Calculated properties

We ran optB86b-vdW on a bilayer of ZrSSe (Se-Zr-S from the bottom) on SnSe2 in AbC CaB stacking (sites lettered from the bottom, anions in capitals, strained to a common lattice) (remark: not checked against measurements) and found that its electrostatic potential of the top vacuum region relative to the bottom one is -67.9 mV.
When a Janus WSSe homobilayer with atomic sequence Se-W-S-S-W-Se and stacking sequence AbA BcB from bottom to top (P⊥ = 2 GPa, sites bottom → top, anions uppercase) is calculated with HSE06-D3(BJ) on r2SCAN+rVV10 geometries (remark: not checked against measurements), the electrostatic potential of the top vacuum region relative to the bottom one is -88.0 mV.
We ran rev-vdW-DF2 on a bilayer of H-MoSeTe (Se-Mo-Te from the bottom) in AbA CbC stacking (stacking written from the bottom layer up, anion sites capitalized) (remark: not checked against measurements) and found that its electrostatic potential of the top vacuum region relative to the bottom one is 1233.6 mV, its interlayer shear mode frequency in the rigid-layer approximation is 11.3 1/cm and its layer-breathing mode (LBM) frequency for rigid layers is 24.7 1/cm.
When a bilayer of GaSe-type In2SeTe (Se-In-In-Te from the bottom) in AbbA AccA stacking (sites lettered from the bottom, anions in capitals) is calculated with rev-vdW-DF2 (remark: not checked against measurements), the electrostatic potential of the top vacuum region relative to the bottom one is 600.4 mV.
We ran HSE06-D3(BJ) on r2SCAN+rVV10 geometries on SnSSe (Se-Sn-S from the top) on HfSe2 in the AbC CbA stacking (site letters run upward, cations lowercase and anions uppercase, layers constrained to equal in-plane lattice constants) (remark: not checked against measurements) and found that its electrostatic potential of the top vacuum region relative to the bottom one is 369.0 mV.
We ran rev-vdW-DF2 on a bilayer of GaSe-type GaInS2 (S-In-Ga-S from the bottom) on SnSe2 in AbC CaaC stacking (site letters run upward, cations lowercase and anions uppercase, layers constrained to equal in-plane lattice constants) (remark: not checked against measurements) and found that its electrostatic potential of the top vacuum region relative to the bottom one is 276.6 mV.
We ran optB86b-vdW on a parallel MgBr2/HfSe2 bilayer (MgBr2 on top) in AbC CaB stacking (site letters run upward, cations lowercase and anions uppercase, layers constrained to equal in-plane lattice constants) (remark: not checked against measurements) and found that its electrostatic potential of the top vacuum region relative to the bottom one is 112.1 mV.
When monolayer MgCl2 on monolayer PtSe2 (parallel, AbC BcA stacking) (site letters run upward, cations lowercase and anions uppercase, layers constrained to equal in-plane lattice constants) is calculated with HSE06-D3(BJ) on r2SCAN+rVV10 geometries (remark: not checked against measurements), the electrostatic potential of the top vacuum region relative to the bottom one is 109.0 mV.
We ran HSE06-D3(BJ) on r2SCAN+rVV10 geometries on a bilayer of MoSiGeN4 (N-Ge-N-Mo-N-Si-N from the bottom) on MoSi2N4 in AbBcBbA CbBaBbC stacking (site letters run upward, cations lowercase and anions uppercase, layers constrained to equal in-plane lattice constants) (remark: not checked against measurements) and found that its electrostatic potential of the top vacuum region relative to the bottom one is 575.4 mV.
We ran HSE06-D3(BJ) on r2SCAN+rVV10 geometries on an antiparallel bilayer of MgCl2 on GaS midway between AbbA BaC and AbbA CbA stacking (site letters run upward, cations lowercase and anions uppercase, layers constrained to equal in-plane lattice constants) (remark: not checked against measurements) and found that its electrostatic potential of the top vacuum region relative to the bottom one is 72.5 mV.
When the bilayer with HfSe2 below and ZrSSe above, AbC AcB stacking, ZrSSe layered S-Zr-Se from the bottom (site letters run upward, cations lowercase and anions uppercase, layers constrained to equal in-plane lattice constants) is calculated with optB86b-vdW (remark: not checked against measurements), the electrostatic potential of the top vacuum region relative to the bottom one is -3.4 mV, the interlayer shear mode frequency in the rigid-layer approximation is 12.7 1/cm and the layer-breathing mode (LBM) frequency for rigid layers is 30.5 1/cm.
We ran HSE06-D3(BJ) on r2SCAN+rVV10 geometries on a bilayer of α-In2Se3-type In2Te3 (fourfold side down) in AbBcA BaAcB stacking (sites lettered from the bottom, anions in capitals) (remark: not checked against measurements; a layer's own planes slip at some shifts, so it may keep its form only by symmetry) and found that its electrostatic potential of the top vacuum region relative to the bottom one is -1949.8 mV.
We ran HSE06-D3(BJ) on r2SCAN+rVV10 geometries on a parallel bilayer of GaSe-type AlS on GaS in AbbA CaaC stacking (site letters run upward, cations lowercase and anions uppercase, layers constrained to equal in-plane lattice constants) (remark: not checked against measurements) and found that its electrostatic potential of the top vacuum region relative to the bottom one is 14.7 mV.
We ran rev-vdW-DF2 on an antiparallel bilayer of MgBr2 on SnSe2 in AbC BaC stacking (sites lettered from the bottom, anions in capitals, strained to a common lattice) (remark: not checked against measurements) and found that its electrostatic potential of the top vacuum region relative to the bottom one is 138.0 mV, its interlayer shear mode frequency in the rigid-layer approximation is 14.1 1/cm and its layer-breathing mode (LBM) frequency for rigid layers is 28.4 1/cm.
When a bilayer of HfSSe (S-Hf-Se from the bottom) on SnS2 in AbC BaC stacking (sites lettered from the bottom, anions in capitals, strained to a common lattice) is calculated with HSE06-D3(BJ) on r2SCAN+rVV10 geometries (remark: not checked against measurements), the electrostatic potential of the top vacuum region relative to the bottom one is -19.0 mV.
When a bilayer of BiTeBr (Te-Bi-Br from the bottom) midway between AbC AcB and AbC BaC stacking (sites lettered from the bottom, anions in capitals) is calculated with HSE06-D3(BJ) on r2SCAN+rVV10 geometries (remark: not checked against measurements), the electrostatic potential of the top vacuum region relative to the bottom one is -1712.1 mV.